MACE-MPA-0 (machine-learned potential) predicts that CO₂ in P4₂/mnm, tetragonal (started as P42/mnm) (remark: doubtful: it includes the strain energy of another functional's geometry) has an energy relative to the Pa-3 structure of 2.15 meV/atom.